DFT results

Within LAK + defect scattering theory, the point defect Mo$_\text{Al}$ in cubic NiAl (Pm$\bar{3}$m, No. 221) (remark: not checked against measurements) is found to have a residual resistivity in the dilute limit of 16.1 μΩ cm per at.%. rhombohedral KNbO$_3$ was studied in r2SCAN+rVV10 with PBEsol's Born charges and ε∞ (remark: this method missed its lab check; the cell is polar, so this may be a frozen ferroelectric's response; one mode may be slightly unstable), where its static permittivity (at 0 K) equals 42.1. Within PBEsol ΔSCF on r2SCAN+rVV10 geometries, a surface Hf atom (bonded to 6 O, and to N of the adsorbate; 3.2 Å below the adsorbate-free surface's top heavy atom) beside intact adsorbed BuNH2 on HfO$_2$ (amorphous, 6.7 surface OH per nm²) (surface concentration Γ = 0.84 nm⁻²) (remark: its lab check passed, but had no case like this; one small patch, and a learned potential made the glass; less sure for a transition metal in a compound) is found to have a core-level Hf 4f7/2 binding-energy shift (relative to the substrate's own line) of 0.18 eV. Within r2SCAN+rVV10, polar orthorhombic (Pca21) Hf$_{0.25}$Zr$_{0.75}$O$_2$ with Sc on 6.25% of the cation sites and compensating vacancies on 1.56% of the O sites (zero external stress, random alloy modelled by one Zr$_{23}$Hf$_7$Sc$_2$O$_{63}$ SQS) (remark: not checked against measurements) is found to have a lattice constant a of 5.252 Å, a lattice constant b of 5.051 Å and a lattice constant c of 5.084 Å. Sb on Al's site at the intrinsic stacking fault on (111) in Al (Fm-3m) was studied in r2SCAN (VASP) (remark: not checked against measurements), where its segregation energy (on the site nearest the fault plane, negative if bound) equals -0.116 eV. Within ωB97M-V//ωB97X-D3(BJ), the gas-phase reaction NiOF⁻ → NiF + O⁻ (remark: not checked against measurements; unsure, as CCSD(T) disagrees) is found to have a dissociation energy at 0 K of 5.36 eV. Within r2SCAN+rVV10, the ligand transfer F* + SiHCl(CH3)2 → Cl* + SiHF(CH3)2, which hands Cl to a top Al atom (originally bonded to 3 O and 3 F) on F-terminated α-Al$_2$O$_3$(0001) (15.3 F/nm²) (surface area of 1.37 nm² per cell) is found to have a Bader charge of the reacting F atom at the transition state of -0.92 e, a Bader charge of the reacting Si atom at the transition state of 2.89 e and a Bader charge of the reacting Cl atom at the transition state of -0.76 e. Within PW6B95-D3(BJ)//ωB97X-D3(BJ), the homogeneous gas-phase ligand metathesis RhCl(CO)$_2$ + SiH$_3$N(CH$_3$)$_2$ → Rh(N(CH$_3$)$_2$)(CO)$_2$ + SiH$_3$Cl (remark: not checked against measurements) is found to have a reaction enthalpy at 298 K of 25.3 kJ/mol. Within LAK with a full core hole on r2SCAN geometries, an O atom (of a hydroxyl; neighbours Zn at 2.08 Å (which has 4 O), In at 2.18 Å (5 O), In at 2.35 Å (6 O); H at 0.985 Å; 0.99 Å from the defect) at interstitial H (charge +1; as a hydroxyl; nearest metals In at 2.5 Å, In at 2.7 Å, Zn at 2.7 Å, In at 2.9 Å and In at 3.1 Å) in amorphous In-Ga-Zn-O (In:Ga:Zn = 10:1:1) (spectrum broadened by 1 eV, photon energies calibrated using the experimental ZnO peak) (remark: not checked against measurements; a learned potential made the glass) is found to have a peak cross-section of the O K-edge absorption (1st of 2 peaks) of 1.60 Mb and a peak cross-section of the O K-edge absorption (2nd of 2 peaks) of 0.65 Mb. Within RPBE//rev-vdW-DF2, bond cleavage in adsorbed Si$_2$H$_6$ yielding SiH$_3$SiH$_2$* + H* on the Mo/Si termination of tetragonal MoSi$_2$(110) (remark: it probably has a faster way to split) is found to have an energy of the transition state relative to the gas-phase reactant of -0.33 eV. Within ωB97M-V/C-PCM//B3LYP-D4, Si–N bond cleavage in Si(NH$_2$)$_2$F-NHSiH$_3$ (a silicon nitride cluster model) by HF$_2$⁻ with NH$_4$⁺ in aqueous solution (3 additional explicit water molecules, 1 M preassociated etchant, associative pathway) (remark: this method missed its lab check; the change with temperature is unreliable; probably overstates the barrier, as another protonated group would leave first; another path, with a much lower barrier, may be taken instead; ωB97M-V's Si-N barriers are far below those from measured etch rates) is found to have a log10 of the Eyring rate per bond in s⁻¹ (80 °C, 1 mol/L of preassociated etchant) of 3.6. Within r2SCAN meta-GGA, an isolated 0.71 nm thick (111) slab of cubic Al$_3$Sc (Pm$\bar{3}$m, No. 221) (3 atomic layers thick, top surface covered by an ordered hydrogen overlayer at 3.5 atoms nm⁻², T = 300 K, current ∥ [10$\bar{1}$]) (remark: not checked against measurements; for the clean film: very sensitive to the Fermi level) is found to have a ratio to the clean film's ballistic conductance (along the same crystal direction) of 1.10. Within r2SCAN meta-GGA, an O atom (bonded to 4 Zn; 3.60 Å from the defect) at an O vacancy holding two H (charge +2; as one H on metal and a hydroxyl; the missing O was bonded to 4 Zn; nearest metals Zn at 2.0 Å, Zn at 2.3 Å, Zn at 2.3 Å, Zn at 2.3 Å and Zn at 3.5 Å) in amorphous In-Ga-Zn-O (In:Ga:Zn = 1:1:4) (remark: such values missed their lab check; a learned potential made the glass) is found to have a quadrupole coupling C_Q of ¹⁷O of -2.37 MHz and a field-gradient asymmetry η of 0.68. the reaction Mo((CH3)3CN)2(N(CH3)2)2* → Mo(CH3C(CH2)(CH3)N)((CH3)3CN)(N(CH3)2)2* + H* on Mo(110) precovered with 9.1 H per nm² (in-plane cell area 1.75 nm²) was studied in RPBE//rev-vdW-DF2 (remark: the reactant is unbound in this method, so this means little), where its activation barrier from the adsorbed reactant equals 1.12 eV. cyclo[CH$_2$CH$_2$CH$_2$CH$_2$CH$_2$] adsorbate on the Si-terminated (111) surface of CoSi$_2$ was studied in r2SCAN+rVV10//rev-vdW-DF2 (remark: the same calculation in rev-vdW-DF2 missed its lab check on binding energies), where its harmonic free energy of adsorption at 10 Pa (200 °C) equals 0.74 eV, its harmonic free energy of adsorption at 10 Pa (300 °C) equals 0.97 eV and its harmonic free energy of adsorption at 10 Pa (400 °C) equals 1.19 eV. the process SiHF$_2$(SiH$_3$) + H$_2$O → SiF$_2$(OH)(SiH$_3$) + H$_2$ in the aqueous phase (1 molar in pure water, molecules treated as undissociated, explicit solvent omitted) was studied in ωB97M-V/SMD//B3LYP-D4 (remark: checked against only a few measurements), where its Gibbs energy of reaction at 25 °C equals -97.5 kJ/mol and its electronic energy of reaction equals -83.4 kJ/mol. a two-atom system of uncharged Sn and Pb in free space (CM-frame energies, classical scattering off the repulsive wall of the lowest electronic state found) was studied in scalar-relativistic r2SCAN (remark: not checked against measurements), where its momentum-transfer cross section (at 100 eV) equals 5.87 Å², its momentum-transfer cross section (at 300 eV) equals 3.92 Å², its momentum-transfer cross section (at 1000 eV) equals 2.30 Å² and its momentum-transfer cross section (at 3000 eV) equals 1.28 Å². An In atom (bonded to 5 O at 2.10 to 2.24 Å) in amorphous In-Ga-Zn-O (In:Ga:Zn = 3:2:1) (non-defective cell, melt-quench realization 2) was studied in r2SCAN with semicore states (remark: such values missed their lab check, which had only other elements; a learned potential made the glass), where its quadrupole coupling C_Q of ¹¹⁵In equals 267 MHz. SiO$_2$/Si(111) interface with a nearby oxygen vacancy (d = 1.0 Å from interface 2 into a-SiO$_2$, local coordination 2 × Si) was studied in TASK (remark: one site in one model; one charge is only metastable; not converged with the cell's size; the same calculation in HSE06 missed its lab check), where its transition level above valence band of Si (+2/+1) equals -0.41 eV and its transition level above valence band of Si (+2/0) equals -1.58 eV. Within r2SCAN+rVV10, a freestanding MgO thin film with (100) surfaces and 6 cation layers derived from the Fm-3m rocksalt structure (unpassivated) (remark: not checked against measurements; the k-mesh can miss a band edge) is found to have an electron affinity (from the bulk band edge, mean of both faces) of -0.29 eV. Within transition-state theory on optB88-vdW//r2SCAN+rVV10, (dimethylamino)trimethylsilane adsorbed on Si(100)-(2×1), with one NH2 and one H on each dimer, and every NH2 on the same side of the row (1.18 nm² cell) (remark: not checked against measurements) is found to have a log10 of the rate constant of molecular desorption in s⁻¹ (150 °C) of 10.3, a log10 of the rate constant of molecular desorption in s⁻¹ (250 °C) of 11.7, a log10 of the rate constant of molecular desorption in s⁻¹ (350 °C) of 12.6 and a log10 of the rate constant of molecular desorption in s⁻¹ (450 °C) of 13.2. Within RPBE//r2SCAN+rVV10, the reaction O-H* + TiCl4 → O-TiCl3* + HCl (first ligand exchange) on anatase TiO$_2$(001) ALD starting surface with 4.7 terminal hydroxyls (OH) per nm² (A = 1.28 nm² per surface cell) (remark: not checked against measurements; a more strongly bound state lies off this path) is found to have an adsorption energy before reaction (negative if bound) of 0.21 eV. a rutile TiO$_2$ supercell (8 formula units) with 1 Sn substituting for Ti (pseudomorphic (110) layer on MoO$_2$, Cm symmetry) was studied in DFT (PBEsol) (remark: not checked against measurements), where its strain energy relative to the stress-free cell equals 193.6 meV per formula unit, its mean in-plane stress (positive if tensile) equals -12.1 GPa, its strain imposed on the film's plane through the basal lattice constant (positive if tensile) equals 4.82 % and its strain imposed on the film's plane through lattice constant c (positive if tensile) equals -6.74 %. Within binary-encounter-Bethe (BEB) theory on Hartree-Fock orbitals with an ωB97M-V threshold, gaseous SnH(SiH3) (name: hydrido(silyl)tin) (remark: not checked against measurements) is found to have a total electron-impact ionization cross section at 10 eV of 0.586 Å², a total electron-impact ionization cross section at 12 eV of 1.58 Å², a total electron-impact ionization cross section at 15 eV of 3.28 Å², a total electron-impact ionization cross section at 20 eV of 5.82 Å², a total electron-impact ionization cross section at 30 eV of 8.70 Å² and a total electron-impact ionization cross section at 50 eV of 9.97 Å².